Calculated properties

## Si [No. 227], Sb on Si's site at the perfect screw dislocation, Burgers vector 1/2⟨110⟩, line along ⟨110⟩, core structure: glide set, reconstructed with a double period, one defect per 15.4 Å of line
dielectric-dependent r²SCAN hybrid on r²SCAN geometries results
remark: the same calculation in r2SCAN missed its lab check
defect–dislocation binding energy for q = +1, positive for attraction: 0.27 eV

## Ru [P63/mmc], Mg on Ru's site at the basal ⟨a⟩ edge dislocation, Burgers vector 1/3⟨11-20⟩, line along ⟨1-100⟩, glide plane (0001), one defect per 9.3 Å of line
RPBE on PBEsol geometries results
remark: the same calculation in r2SCAN missed its lab check in other metals
binding energy to the dislocation (positive = attractive): 1.61 eV

## GaN [No. 186], O on N's site at the threading screw (c-type) dislocation, [0001] Burgers vector, [0001] line, energetically preferred core among those found, defect–defect distance along the line 10.4 Å
dielectric-dependent r²SCAN hybrid on r²SCAN geometries results
remark: the same calculation in r2SCAN missed its lab check in Si
defect–dislocation binding energy for q = +1, positive for attraction: 1.32 eV

## GaAs [No. 216], S on As's site at the As core of the perfect 60° dislocation, Burgers vector 1/2⟨110⟩, line along ⟨110⟩, glide plane (111), core structure: glide set, with a 5/7 ring and a single period, one defect per 16.0 Å of line
dielectric-dependent r²SCAN hybrid on r²SCAN geometries results
remark: the same calculation in r2SCAN missed its lab check in Si; includes the potential of a charged line, which depends on the cell
defect–dislocation binding energy for q = +1, positive for attraction: 0.60 eV

## Rh [No. 225], Rh vacancy at the 1/2⟨110⟩ edge dislocation, 1/2⟨110⟩(111) slip system, dislocation line along ⟨112⟩, one defect every 9.3 Å along the dislocation
DFT (PBEsol) results
remark: the same calculation in r2SCAN missed its lab check in other metals
binding energy to the dislocation (positive = attractive): 0.82 eV

## SiC [No. 186], B on C's site at the Si core of the basal 90° Shockley partial, 4H polytype, Burgers vector 1/3⟨1-100⟩, line along ⟨11-20⟩, glide plane (0001), core structure: glide set, with the single-period reconstruction, one defect per 12.3 Å of line
HSE06 on r²SCAN geometries results
remark: the same calculation in r2SCAN missed its lab check in Si
defect–dislocation binding energy for q = -1, positive for attraction: 0.97 eV
defect–dislocation binding energy for q = +1, positive for attraction: 3.46 eV
defect–dislocation binding energy for q = 0, positive for attraction: 1.87 eV

## Cu [No. 225], Al on Cu's site at the 1/2⟨110⟩ 60° dislocation, 1/2⟨110⟩(111) slip system, dislocation line along ⟨110⟩, one defect every 7.6 Å along the dislocation
DFT (PBEsol) results
remark: the same calculation in r2SCAN missed its lab check
binding energy to the dislocation (positive = attractive): 0.12 eV

## Mo [No. 229], Bi on Mo's site at the 1/2⟨111⟩ edge dislocation, 1/2⟨111⟩(110) slip system, dislocation line along ⟨112⟩, one defect every 7.7 Å along the dislocation
r²SCAN on PBEsol geometries results
remark: this method missed its lab check in other metals
binding energy to the dislocation (positive = attractive): 1.85 eV

## Ge [Fd-3m], As on Ge's site at the 30° Shockley partial, Burgers vector 1/6⟨112⟩, line along ⟨110⟩, glide plane (111), core structure: glide set, with its core atoms paired along the line, one defect per 16.1 Å of line
HSE06 on r²SCAN geometries results
remark: the same calculation in r2SCAN missed its lab check in Si; an electronic state is unsure
segregation energy to the dislocation with EF at VBM + 0.11 eV, sign chosen so that positive means attraction: 0.18 eV
segregation energy to the dislocation with EF at VBM + 0.61 eV, sign chosen so that positive means attraction: 0.22 eV

## W [No. 229], Ag on W's site at the 1/2⟨111⟩ edge dislocation, 1/2⟨111⟩(110) slip system, dislocation line along ⟨112⟩, one defect every 7.7 Å along the dislocation
DFT (PBEsol) results
remark: the same calculation in r2SCAN missed its lab check
binding energy to the dislocation (positive = attractive): 1.23 eV

## InP [F-43m], C on In's site at the P core of the 30° Shockley partial, Burgers vector 1/6⟨112⟩, line along ⟨110⟩, glide plane (111), core structure: glide set, with its core atoms paired along the line, one defect per 16.7 Å of line
DFT (r2SCAN) results
remark: this method missed its lab check in Si
segregation energy to the dislocation with EF at VBM + 0.49 eV, sign chosen so that positive means attraction: 0.99 eV
segregation energy to the dislocation with EF at VBM + 0.99 eV, sign chosen so that positive means attraction: 1.52 eV

## GaP [No. 216], As on P's site at the Ga core of the Lomer edge dislocation, Burgers vector 1/2⟨110⟩, line along ⟨110⟩, glide plane (001), core structure: 5/7 ring, one defect per 15.4 Å of line
DFT (r2SCAN) results
remark: this method missed its lab check in Si; the crystal between the cell's cores is strongly sheared
segregation energy to the dislocation with EF at VBM + 0.34 eV, sign chosen so that positive means attraction: 0.40 eV
segregation energy to the dislocation with EF at VBM + 1.14 eV, sign chosen so that positive means attraction: 0.40 eV

## Ir [No. 225], Sn on Ir's site at the 1/2⟨110⟩ edge dislocation, 1/2⟨110⟩(111) slip system, dislocation line along ⟨112⟩, one defect every 9.4 Å along the dislocation
DFT (PBEsol) results
remark: the same calculation in r2SCAN missed its lab check in other metals
binding energy to the dislocation (positive = attractive): 1.35 eV

## Co [No. 194], Sn on Co's site at the prismatic ⟨a⟩ edge dislocation, b = 1/3⟨11-20⟩, line direction [0001], slip plane (11̄00), one defect per 8.2 Å of dislocation line
r²SCAN on RPBE geometries results
remark: this method missed its lab check in other metals; this method wrongly puts fcc cobalt below hcp
binding energy to the dislocation (positive = attractive): 1.47 eV